{"formula": "hexagonal titanium silicon carbide (Ti3SiC2)", "sg": "P63/mmc", "case": "Cr in an interstitial position (Cr(i))", "xc": "optB86b-vdW on r2SCAN geometries", "remark": "not checked against measurements", "solution energy (against bulk Cr) [eV]": 2.02}
{"formula": "unsupported (111) thin film of fluorite-structured CeO2 (Fm-3m) with 5 cation layers", "case": "surface loading of 3 HF for every 51 Å² of each face", "xc": "r2SCAN+rVV10", "remark": "not checked against measurements", "mean cation Bader charge in cation layer 1 (counted from the surface, mean of both faces) [e]": 2.43, "mean cation Bader charge in cation layer 2 (counted from the surface, mean of both faces) [e]": 2.39, "mean cation Bader charge in cation layer 3 (counted from the surface, mean of both faces) [e]": 2.39}
{"formula": "cubic ScAl intermetallic", "sg": "Pm-3m", "case": "W in solid solution, element-rich limits at μi = μi(pure element) or where a vacancy formation energy reaches zero, other compounds neglected", "xc": "RPBE on r2SCAN geometries", "remark": "the same calculation in r2SCAN missed its lab check; this route is in doubt", "equilibrium activation energy of diffusion by Sc vacancies, from its most stable site (Sc-rich) [eV]": 4.66, "equilibrium activation energy of diffusion by Al vacancies, from its most stable site (Sc-rich) [eV]": 3.13, "equilibrium activation energy of diffusion by Sc vacancies, from its most stable site (Al-rich) [eV]": 2.06, "equilibrium activation energy of diffusion by Al vacancies, from its most stable site (Al-rich) [eV]": 4.00}
{"formula": "gas-phase ligand exchange Ru(CH3)Cp(CO)2 + AlCl3 → Ru(CH3)Cl(CO)2 + AlCpCl2", "xc": "transition-state theory with Eckart tunneling on r2SCAN-D4//ωB97X-D3(BJ)", "remark": "not checked against measurements; in ωB97M-V at 300 °C it's limited by the products' separation, so only an upper bound; a lower saddle may exist", "log10 of the rate constant in cm³ molecule⁻¹ s⁻¹ (100 °C, high-pressure limit)": -28.4, "log10 of the rate constant in cm³ molecule⁻¹ s⁻¹ (200 °C, high-pressure limit)": -23.9, "log10 of the rate constant in cm³ molecule⁻¹ s⁻¹ (300 °C, high-pressure limit)": -20.9, "log10 of the rate constant in cm³ molecule⁻¹ s⁻¹ (400 °C, high-pressure limit)": -19.0}